## Zn₂SnO₄ (P₄₁₂₂) with 12.5% of the Zn sites occupied by Si (3.1×10²¹ cm⁻³), ordered neutral dopant array, site with 4 oxygen neighbours, undoped r2SCAN cell, site symmetry 1
r2SCAN results
remark: not checked against measurements; the host is distorted throughout the cell
mean nearest-neighbour distance of silicon: 1.651 Å
shortest distance from Si to an atom in its first coordination shell: 1.599 Å
maximum nearest-neighbour distance of Si: 1.698 Å
Si off-center displacement: 0.24 Å
average first-nearest-neighbor (1NN) distance at the host site prior to substitution: 1.994 Å
mean normal strain (εxx + εyy + εzz)/3 on freeing the cell: 0.293 %